Computed values

CsOH·3H2O (P21/c, No. 14), oxygen vacancy (V_O), Wyckoff position 4e at (0.3, 0.53, 0.11) / r2SCAN+rVV10 with HSE06 band edges (remark: further charges may be stable) / ε(0/2+) − E_v: 3.91 eV / E_c − ε(0/2+): 2.60 eV
BaTe (P63/mmc), F on Te's site / r2SCAN+rVV10 with HSE06 band edges / ε(0/+) − E_v: 1.95 eV / E_c − ε(0/+): 0.06 eV
Ba2InSbSe5 (Cmc21, No. 36), magnesium replacing indium (Mg_In) / HSE (remark: further charges may be stable; By its imaginary polar vibration the perfect crystal would distort at 0 K, and these numbers are for the undistorted form) / ε(-/+) − E_v: 0.12 eV / E_c − ε(-/+): 1.36 eV
anatase (TiO2), yttrium–yttrium defect pair (Y_Ti–Y_Ti) / r²SCAN (remark: the host may rearrange around Y_Ti–Y_Ti(+1)) / ε(0/+) − E_v: 0.18 eV
NaErO2 (C2/c), interstitial O / HSE (remark: further charges may be stable; 4f levels left out) / ε(0/+) − E_v: 0.41 eV / E_c − ε(0/+): 5.46 eV / ε(2-/0) − E_v: 3.63 eV / E_c − ε(2-/0): 2.24 eV
Pb5Zr4TiO15 (Cm, No. 8), oxygen vacancy (V_O), on the 4b lattice site at 0.16, 0.24, 0.12 / r2SCAN with HSE06 band edges (remark: further charges may be stable) / ε(0/2+) − E_v: 3.00 eV / E_c − ε(0/2+): 0.99 eV
Ruddlesden-Popper Ba2SnO4 (I4/mmm, No. 139), hydrogen interstitial defect (H_i) / DD-RSH-CAM / ε(-/+) − E_v: 4.48 eV / E_c − ε(-/+): 1.25 eV
Y3ScO6 (R-3), interstitial O / r2SCAN with HSE06 band edges / ε(0/+) − E_v: 0.90 eV / E_c − ε(0/+): 5.32 eV / ε(2-/0) − E_v: 2.43 eV / E_c − ε(2-/0): 3.78 eV
wurtzite GaN, nitrogen–nitrogen defect pair (N_i–N_i) / r²SCAN / ε(+/2+) − E_v: 1.29 eV / ε(0/+) − E_v: 1.60 eV
Mg2GaSbN4 (Pmn21, No. 31), silicon replacing gallium (Si_Ga) / r2SCAN with HSE06 band edges / ε(0/+) − E_v: 2.61 eV / E_c − ε(0/+): 0.03 eV
ZnBe3Te4 (P-43m, No. 215), beryllium vacancy (V_Be) / r2SCAN with HSE06 band edges / ε(-/0) − E_v: 0.42 eV / E_c − ε(-/0): 2.29 eV / ε(2-/-) − E_v: 0.82 eV / E_c − ε(2-/-): 1.89 eV
Ge7Si25 (P1), Si vacancy, site 1a at 0.87 0.88 0.13 / HSE / ε(-/0) − E_v: 0.62 eV / E_c − ε(-/0): 0.45 eV / ε(2-/-) − E_v: 0.86 eV / E_c − ε(2-/-): 0.20 eV